amorphous SiO2 with 4.1 OH/nm², reaction O-H* + HfCp2Me2 → O-Hf(C5H5)Me2* + CpH (HfCp2Me2 = bis(cyclopentadienyl)dimethylhafnium), 1.45 nm² supercell | optB88-vdW//r2SCAN+rVV10 (remark: r2SCAN+rVV10 missed its lab check on barriers; one patch of a glass that a learned potential made; the saddle may be that of another motion; the slab has a lower form) | activation barrier (from the adsorbed state) 1.61 eV | transition-state energy (relative to the separated reactants) 0.18 eV
clean silicon (001) surface with a 2×1 reconstruction, reaction PH2C(CH3)3(g) → PHC(CH3)3* + H* (dissociative adsorption) at the two atoms of one dimer (bare Si and bare Si), 2.36 nm² surface cell | RPBE//r2SCAN+rVV10 (remark: r2SCAN+rVV10 missed its lab check on barriers) | activation barrier (from the adsorbed state) 0.58 eV | transition-state energy (relative to the separated reactants) -0.16 eV | reverse barrier 1.20 eV